Calculated properties

rhombohedral Cu<sub>3</sub>K<sub>3</sub>As<sub>2</sub> (space group R-3m, rhombohedral); DFT (r2SCAN); nearest neighbours (Cu–As) 2.34 Å; nearest neighbours (K–As) 3.32 Å; nearest neighbours (K–K) 3.67 Å
orthorhombic thallium metavanadate (space group Pbcm, orthorhombic); DFT (r2SCAN); electrons per atom (filled shells, O 2p) 4.7; band centre from the valence band top (filled shells, O 2p) -2.19 eV
Ni5InTe (space group P4/mmm); DFT (r2SCAN); nearest neighbours (Ni–Te) 2.52 Å; nearest neighbours (Ni–In) 2.61 Å; nearest neighbours (Ni–Ni) 2.61 Å
Sb17S27 (space group P1); r2SCAN+rVV10; electrons per atom (filled shells, Sb 5s) 1.8; band centre from the Fermi level (filled shells, Sb 5s) -8.56 eV; electrons per atom (filled shells, Sb 5p) 2.4; electrons per atom (filled shells, S 3p) 4.6; band centre from the Fermi level (filled shells, S 3p) -2.89 eV
Eu3HgO (space group Pm-3m); r2SCAN+rVV10; mean Bader charge (Eu) 1.13 e; mean Bader charge (Hg) -1.92 e; mean Bader charge (O) -1.48 e
Rb4P2Se9 (space group C2/c); r2SCAN+rVV10; bulk over shear modulus 1.99; longitudinal sound speed 2.65 km/s; transverse sound speed 1.46 km/s; mean sound speed 1.62 km/s; Debye temperature 152 K; minimum lattice thermal conductivity 0.31 W/(m K)
tetragonal Ir<sub>3</sub>NiSr<sub>2</sub>Ge<sub>4</sub> (space group P-4m2, tetragonal); DFT (r2SCAN); plasma frequency 3.83 eV; rms Fermi velocity 4.42 ×10⁵ m/s; resistivity times mean free path 16.0 ×10⁻¹⁶ Ω m²; lowest plasma frequency 1.97 eV; highest plasma frequency 4.48 eV; resistivity times mean free path along best axis 11.8 ×10⁻¹⁶ Ω m²
tetragonal Ta<sub>2</sub>SiH (space group I4/mcm, tetragonal); DFT (r2SCAN); colour CIELAB (L*) 76; colour CIELAB (a*) -1; colour CIELAB (b*) 0.00; colour CIELAB (C*) 1
Sc2FeCu (space group Fm-3m); DFT (r2SCAN); net moment 0.00 μB per atom
orthorhombic Ga<sub>2</sub>RhY (space group Cmcm, orthorhombic); DFT (r2SCAN); states at the Fermi level per eV per atom of its element (Y 4d) 0.82; states at the Fermi level per eV per atom of its element (Rh 4d) 0.54; states at the Fermi level per eV per atom of its element (Ga 4s) 0.050; states at the Fermi level per eV per atom of its element (Ga 4p) 0.48
monoclinic CaV<sub>2</sub>P<sub>3</sub>O<sub>12</sub> (space group C2, monoclinic); hybrid DFT (HSE06); sizes of the largest moments within atomic spheres (V) 1.53 μB
Cs2B4O5(OH)4·H2O (space group P-1); DFT (r2SCAN); computed least direct gap 5.83 eV
monoclinic C<sub>16</sub>H<sub>17</sub>NSi (space group P2<sub>1</sub>/m, monoclinic); r2SCAN+rVV10; mean electron mass 1.80 electron masses
tetragonal Ir<sub>4</sub>MnLa<sub>2</sub>Ge<sub>3</sub> (space group P-4m2, tetragonal); DFT (r2SCAN); bulk modulus 154 GPa
orthorhombic GaRh<sub>6</sub>Mg<sub>5</sub> (space group Immm, orthorhombic); DFT (r2SCAN); interband ε2 (3 eV) 9.8; interband ε2 (5 eV) 6.0
hexagonal Ga<sub>5</sub>NiGd<sub>3</sub> (space group P-62m, hexagonal); DFT (r2SCAN); net moment 0.79 μB per atom